Calculated properties

- CsCl-type AlRu: rev-vdW-DF2 average DOS within approximately ±0.4 eV of the Fermi level 0.747 states/eV per atom
- Mo2 S6 W1 (Cm, No. 8), two-dimensional crystal, 2-layer: SevenNet-l3i5+D3(BJ) (machine-learned potential) cleaving energy 0.6 J/m^2
- Co1 Ge1 Ni1 Si1 (Pmc2₁, No. 26), (010) surface, t_film = 11.6 Å: DFT-PBEsol surface energy per unit area 2.2 J/m^2
- C2 Si1 V1 (P3m1, No. 156), point defect Ga_{Si} (site 2 of 2), on 1 of 8 sublattice sites: DFT-r2SCAN ΔE_sub 1.4 eV
- N5 Sc4 Y1 (R-3m, No. 166), point defect O_{N} (site 2 of 3), on 1 of 15 sublattice sites: DFT-PBE calculated gap between the highest occupied and lowest unoccupied levels 0.000 eV
- InGa3P4 (R3m), under +3% of biaxial strain in the (0001) plane ({111} on the underlying cubic axes): DFT-PBEsol cell length a 4.036 angstrom, c 38.00 angstrom
- germanium disulfide (GeS₂) (P4₂/nmc, No. 137), two-dimensional crystal, 2-layer: PET-OMat-S+D3(BJ) (machine-learned potential) cleaving energy 0.3 J/m^2
- MoSe2, sheet: AM05 ionization potential (IP) 5.3 eV
- lead bromide (PbBr₂) (R-3m, No. 166), two-dimensional crystal, 5-layer: rVV10 ionization potential (IP) 6.9 eV
- magnesium chloride (MgCl₂) (P4₂/mnm, No. 136), point defect S_{Cl}, 1-in-16 doping, with -1% equibiaxial strain parallel to (001): DFT-PBEsol total spin magnetic moment of the cell 1 μB, maximum spin magnetic moment on a single atom 0.447 μB
- boron nitride (BN) (P-6m2, No. 187): rev-vdW-DF2 softest optical mode frequency at q = 0 (negative if unstable) 48.79 cm^-1
- Mn1 Te2 Zn1 (P-3m1, No. 164): DFT-PBE average DOS within approximately ±0.2 eV of the Fermi level 0.413 states/eV per atom, average electron speed at the Fermi level 4.037 10⁵ m/s, spin polarization around the Fermi energy 8.69 %, maximum spin magnetic moment on a single atom 4.247 μB
- Bi2 Li9 Sb1 (Immm, No. 71): DFT-PBEsol (remark: doubtful) average ε_∞ 11.61, long-wavelength refractive index n_∞ averaged over polarisation directions 3.407
- Al4 Ni1 Zn1 (I422, No. 97), (100) surface, t_film = 9.1 Å: DFT-r2SCAN average DOS within approximately ±0.2 eV of the Fermi level 0.387 states/eV per atom
- antimony trisulfide (Sb₂S₃) (R-3m, No. 166), two-dimensional crystal, 1L: PBE+D3(BJ) cleaving energy 0.4 J/m^2
- W3SeS5, sheet: DFT-HSE06 calculated energy band gap 2.3 eV